Simulation summary

ZrTiTe4 (P2/m), Ag substituting for Zr, 1 in 4; SCAN+rVV10; near-Fermi-level density of states (DOS, window half-width ≈ 0.4 eV): 0.427 states/eV per atom
Ba2Ni2Si3Ge (Pm); N12; near-Fermi-level density of states (DOS, window half-width ≈ 0.4 eV): 0.597 states/eV per atom
Pt2 Ru1 Ta1 (P4/mmm), neutral Pt_Ru, supercell of 32 atoms; DFT (r2SCAN); near-Fermi-level density of states (DOS, window half-width ≈ 0.4 eV): 0.460 states/eV per atom
Mo2 Si3 Ta2 W1 (C2/c), Ti_Ta, substituted fraction x = 1/8; DFT (r2SCAN); near-Fermi-level density of states (DOS, window half-width ≈ 0.4 eV): 0.473 states/eV per atom
Ge2 Nb3 Si1 Ti3 (P31m); optB88-vdW; near-Fermi-level density of states (DOS, window half-width ≈ 0.4 eV): 0.802 states/eV per atom
In3 Zr5 (P63/mcm), neutral V_In, supercell of 32 atoms; DFT-PBEsol; near-Fermi-level density of states (DOS, window half-width ≈ 0.4 eV): 1.042 states/eV per atom
Cu1 Pt7 (Fm-3m), Au_Pt (next to 12 Pt), substituted fraction x = 1/28; DFT-PBEsol; near-Fermi-level density of states (DOS, window half-width ≈ 0.4 eV): 1.141 states/eV per atom
Al1 Cu3 Ti2 (P63/mmc), Sn_Al, substituted fraction x = 1/6; WC; near-Fermi-level density of states (DOS, window half-width ≈ 0.4 eV): 0.828 states/eV per atom; near-E_F spin polarization: 20.42 %; total magnetic moment per cell: 16.69 μB; largest on-site spin moment: 1.189 μB
Cu1 Ge1 Zr1 (I4/mmm), Ga_Ge, with 10% gallium; DFT (r2SCAN); near-Fermi-level density of states (DOS, window half-width ≈ 0.4 eV): 0.359 states/eV per atom
Bi1 In2 Ni6 Sb1 (P-6m2); MS0; near-Fermi-level density of states (DOS, window half-width ≈ 0.4 eV): 0.557 states/eV per atom
Co4 Cu1 Nb1 (F-43m), neutral V_Cu, supercell of 24 atoms; r2SCAN+rVV10; near-Fermi-level density of states (DOS, window half-width ≈ 0.4 eV): 0.959 states/eV per atom; near-E_F spin polarization: -50.73 %; largest on-site spin moment: 1.675 μB
Ag2 Au7 (P-31m), neutral Ar_i, supercell of 27 atoms; N12 (remark: doubtful); near-Fermi-level density of states (DOS, window half-width ≈ 0.4 eV): 0.285 states/eV per atom
Al1 Co3 Sc2 (R-3m); optB86b-vdW; near-Fermi-level density of states (DOS, window half-width ≈ 0.4 eV): 1.239 states/eV per atom
CaAuCu4 (F-43m), neutral Au vacancy, 24-atom cell; DFT (r2SCAN); near-Fermi-level density of states (DOS, window half-width ≈ 0.4 eV): 0.360 states/eV per atom
Ca1 Cu1 F6 (R-3), neutral V_Ca, supercell of 32 atoms; r2SCAN+D3(BJ); near-Fermi-level density of states (DOS, window half-width ≈ 0.4 eV): 0.309 states/eV per atom; near-E_F spin polarization: 68.26 %; total magnetic moment per cell: 2 μB; largest on-site spin moment: 0.726 μB
B11 TiAu (P4/nmm), Zr substituting for Au, 12.5% Zr; DFT (r2SCAN); near-Fermi-level density of states (DOS, window half-width ≈ 0.4 eV): 0.765 states/eV per atom